Computed values

Compound, Space group, Case, Functional, Remark, Result
chalcopyrite silver indium selenide (110), "I-42d, tetragonal", slab thickness = 8.6 Å, DFT-PBEsol, -, electron affinity (EA) 4.6 eV
Pt5Cu4, P1, "neutral Pt vacancy (site 5 of 5), 36-atom cell", DFT-r2SCAN, -, electronic DOS in a window of about ±0.4 eV centered on the Fermi energy 0.790 states/eV per atom
Ta3NbP4, Imm2, "(100) surface, 8.2 Å film", DFT-r2SCAN, -, electronic DOS in a window of about ±0.2 eV centered on the Fermi energy 0.411 states/eV per atom
Bi3Se4, R-3m, "Ca substituting for Bi (site 2 of 2), 1 in 12", r2SCAN+D3(BJ), -, energy of substitution -4.1 eV
Pb2TiNbO6, "Fm-3m, cubic", -, r2SCAN+SOC, -, electronic DOS in a window of about ±0.4 eV centered on the Fermi energy 0.330 states/eV per atom
Co2GaGe2, "P-3m1, trigonal", -, DFT (LDA), without LO-TO splitting, highest-frequency Γ mode without LO–TO splitting 309 1/cm
w-aluminum nitride, -, "point defect Pt_Al, 1 in every 36 substituted", DFT-r2SCAN, -, energy of substitution 7.8 eV
Cs2SnHg2Te4, "P-1, triclinic", "neutral point defect V_Hg, 36-atom host supercell, chemical potentials taken from the elemental phases", DFT (LDA), doubtful: it includes the strain energy of another functional's geometry, formation enthalpy 0.8 eV